Formula; Space group; Case; Theory; Ionization potential [eV]
Pb₃SnSSe₃ (010) surface; Cm; 10.6 Å thick layer; r2SCAN; 4.6
calcium copper phosphide CaCu₄P₂; P4₂/mnm; (001) slab, 3.7 Å thick layer; BLYP; 3.6